Computed values

| Crystal | Method | Remark | Electronic contribution to the reaction energy [eV] | Thermodynamic driving force as ΔG of reaction at 200 °C, each gas at 1 bar [eV] | Thermodynamic driving force as ΔG of reaction at 300 °C, each gas at 1 bar [eV] | Thermodynamic driving force as ΔG of reaction at 400 °C, each gas at 1 bar [eV] |
|---|---|---|---|---|---|---|
| the reaction MoCl5(g) → Mo(s) + 5/2 Cl2(g) | RPBE//rev-vdW-DF2 | this method missed its lab check, putting depositions too far uphill | 5.01 | 4.12 | 3.95 | 3.78 |